Computed values

At the r²SCAN level, V$_{4}$B$_{5}$C (space group Cmcm) shows a total magnetic moment per atom of 0.00 μ_B/atom.
According to r²SCAN, LuScNiSi2 (space group C2/m) has a density of 6.62 g/cm3, a decomposition energy (negative if stable) of 15 meV/atom, an energy of cohesion of 5.34 eV/atom and a DOS at the Fermi level of 0.41 per eV per atom.
At the r²SCAN level, BeGa$_{2}$Te$_{4}$ (space group I$\bar{4}$) shows a density of 5.41 g/cm3, a decomposition energy (negative if stable) of -5 meV/atom and an energy of cohesion of 3.08 eV/atom.
At the HSE06 level, Ag$_{5}$Cl$_{7}$ (space group I4/mmm) shows a calculated E$_{gap}$ of 0.38 eV.
According to r²SCAN, BaLa$_{3}$Cu$_{4}$O$_{12}$ (space group Im$\bar{3}$) has a site magnetic moment (max.) of 0.42 μB, a net magnetization of 0.00 T, a spin polarization ratio at the Fermi energy (absolute value) of 0.0 % and an energy advantage of parallel spin alignment over the best alternative arrangement of -11 meV per magnetic atom.
At the r²SCAN level, CsICl2 (space group R-3m) shows a r2SCAN-calculated ε$_{inf}$ of 3.36.
At the vdW-DF-cx level, CaSnS$_{2}$ (space group I4$_{1}$/amd) shows a calculated E$_{gap}$ of 0.66 eV.
According to r²SCAN, Li$_{2}$ThTeO$_{6}$ (space group P2$_{1}$) has a total magnetic moment per atom of 0.00 μ_B/atom.
At the r²SCAN level, Mn2NiPd (space group I4/mmm) shows a density of 8.56 g/cm3, an energy of cohesion of 4.17 eV/atom and a DOS at the Fermi level of 0.11 per eV per atom.
According to r²SCAN, monoclinic AlNbO4 (space group C2/m) has an average volume per atom of 11.8 Å³ per atom.
According to r²SCAN, TiO2 (space group Cm) has a heat of formation of -3.22 eV/atom. In experiments on TiO2 (phase not stated), the formation enthalpy is -939.7 kJ/mol (298.15 K).
According to r2SCAN+rVV10, WMoSi4N8 (space group P-6m2) has a heat of formation of -1.17 eV/atom.
According to r2SCAN+U, Na4Mn3O8 (space group F222) has a total magnetic moment per atom of 0.60 μ_B/atom.
At the r²SCAN level, cubic rubidium trifluorocadmate (space group Pm$\bar{3}$m) shows a calculated E$_{gap}$ of 3.96 eV.
At the r²SCAN level, EuPtSn (space group Pnma) shows an average volume per atom of 23.3 Å³ per atom.
At the r2SCAN+U level, CdFeF$_{6}$ (space group C2) shows a total magnetic moment per atom of 0.50 μ_B/atom.